DFT results

## hexagonal VP(10-10) deposited on orthorhombic Ba2PdF6(100)
r²SCAN+rVV10 with HSE06 band edges results
remark: this method failed a lab check: a barrier's change between two metals on one substrate
electron barrier: 1.10 eV
hole barrier: 2.93 eV

## Si impurity in Ni at T = 750 K
r²SCAN results
free energy of segregation to grain boundaries: -0.335 eV
segregation energy at the deepest site: -0.420 eV
volume added per dissolved atom: -0.400 Å³

## cubic BeS(110)/orthorhombic ScAlN2(110) [wurtzite (10-10)] interface
r²SCAN+rVV10 with HSE06 band edges results
valence offset (film less substrate): 0.32 eV
conduction offset (film less substrate): 0.19 eV

## ZnO0.73N0.18 deposited on single-layer WS2
r²SCAN results
remark: a learned potential made the glass; this method failed its lab check
insulator density: 5.049 g/cm³
insulator's optical permittivity: 4.873

## film of tetragonal CuGaSe2(103) on tetragonal AgGaS2(103), coincidence cell 2
r²SCAN+rVV10 results
work of separation: 1.57 J/m²
shortest distance across: 2.29 Å
interface dipole: -0.63 eV

## Nb0.9Hf0.1O2.45 deposited on single-layer MoS2
dielectric-dependent PBE0 results
remark: a learned potential made the glass; this method failed its lab check
computed insulator gap: 5.354 eV

## Pt3Sn/BP(110) contact
r²SCAN results
interface energy: 0.64 J/m²

## Pt3Sn/Si(001) contact
r²SCAN with HSE06 band edges results
remark: this method failed its lab check
electron barrier: 0.66 eV
hole barrier: 0.46 eV

## film of tetragonal WSi2(001) on hexagonal ZnO(10-10)
r²SCAN+rVV10 results
remark: this method failed a lab check: work of separation
work of separation: 2.33 J/m²

## Hf(0001) bonded to NaCl(001) (rock salt type)
r²SCAN+rVV10 with HSE06 band edges results
electron barrier: 1.92 eV

## LuSi on Si(001), with segregated Li
r²SCAN with HSE06 band edges results
remark: this method failed its lab check
electron barrier: 0.29 eV
hole barrier: 0.83 eV

## film of hexagonal Ru(10-10) on cubic Si(100)
r²SCAN+rVV10 results
remark: this method failed a lab check: work of separation
work of separation: 4.19 J/m²

## film of monoclinic La2Si2O7(011) on triclinic HfZrO4(001) [baddeleyite (001)]
r²SCAN+rVV10 results
work of separation: 1.20 J/m²
shortest distance across: 2.19 Å
interface dipole: -2.43 eV

## film of orthorhombic Bi2SiO5(110) on tetragonal MgGeAs2(110)
r²SCAN+rVV10 results
work of separation: 1.27 J/m²
shortest distance across: 1.86 Å
interface dipole: -2.08 eV

## Ru3Bi/HfO2 gate stack
r²SCAN results
remark: a learned potential made the glass; this method failed a lab check: effective work function on HfO₂
effective work function: 4.293 eV

## hexagonal V2AlC(0001) deposited on cubic ZrCoBi(110)
r²SCAN+rVV10 with HSE06 band edges results
remark: this method failed a lab check: a barrier's change between two metals on one substrate
electron barrier: 0.35 eV
hole barrier: 0.95 eV